Calculated properties

We ran r2SCAN+rVV10 on the Wulff shape of monoclinic (P21/c) ZrO2 (with water at a chemical potential of -1.0 eV from a free molecule's energy at 0 K, built from the faces (-101), (-111), (001), (010), (011), (100), (101), (110), (111)) (remark: not checked against measurements) and found that its area share of the (111) faces is 12 % and its area share of the (010) faces is 8 %.